Calculated properties

YVB$_{4}$ (P6/mmm) by LAK → E$_{form}$ -0.7 eV per atom
GeHfO4 (Cmmm) by DFT-PBEsol → static ε$_{r}$ 21
TeP2O6F2 (P-3) by rVV10 → E$_{form}$ -2.0 eV per atom
Rh$_{3}$Mg$_{2}$In (P4/mmm) by rev-vdW-DF2 (remark: doubtful: it includes the strain energy of another functional's geometry) → E$_{form}$ -0.5 eV per atom
BaCa$_{3}$Pd (Pm$\bar{3}$m) by PET-OMAD-S (machine-learned potential) → v$_{L}$ (polycrystal) 3.606 km/s, v$_{t}$ (polycrystal) 1.970 km/s, Debye characteristic temperature from elastic data 196.5 K
Ag$_{4}$CuAu$_{3}$Sb$_{4}$ (I$\bar{4}$2m) by DFT (r2SCAN) → E$_{form}$ 0.1 eV per atom
Ta$_{4}$Nb$_{3}$ (I4/mmm) by DFT-PBEsol (remark: without LO-TO splitting) → highest optical phonon frequency at Γ 200 cm^-1
Ag$_{2}$CdSiS$_{2}$Se$_{2}$ (Fmm2) by DFT-PBEsol → v$_{t}$ (polycrystal) 1.802 km/s, Debye characteristic temperature from elastic data 212.3 K
Hf$_{2}$Ta$_{2}$CN$_{3}$ (P3m1), on the lattice of Hf2Zr2CN3 by hybrid DFT (HSE06) → theoretical E$_{g}$ 0.0 eV
InTa$_{3}$B$_{8}$ (P6/mmm) by DFT (r2SCAN) → ρ$_{calc}$ 9.749 g/cm3, avg. NN distance r$_{NN}$ 2.040 Å, length of lattice vector a 3.069 Å, c 15.54 Å, mean distance d$_{avg}$ of the 12 nearest atoms from the In site 3.199 Å
Ba2Ga4Te3Se5 (Pm) by vdW-DF-cx → energy relative to the composition-weighted average of BaGa$_{2}$Te$_{4}$ and BaGa$_{2}$Se$_{4}$ in their Cccm forms 11.02 meV atom⁻¹
CdIn$_{2}$SiAsP$_{3}$ (Cm) by r2SCAN+rVV10 → E$_{form}$ -0.3 eV per atom
Au$_{2}$HgGeS$_{2}$Se$_{2}$ (C2) by PET-OMat-S+D3(BJ) (machine-learned potential) (remark: without LO-TO splitting) → highest optical phonon frequency at Γ 374 cm^-1
GeSi5 (Imm2) by DFT (r2SCAN) → longest Ge–X distance (X = first-shell neighbor) 2.403 Å
Co4GeSi (P4/mmm) by DFT (r2SCAN) (remark: doubtful) → E$_{form}$ 0.1 eV per atom
Sr$_{2}$CrNbO$_{6}$ (C2/m), +3% uniaxial strain along [010] by BEEF-vdW (remark: not the ground state) → maximum atom-resolved spin moment 2.683 Bohr magnetons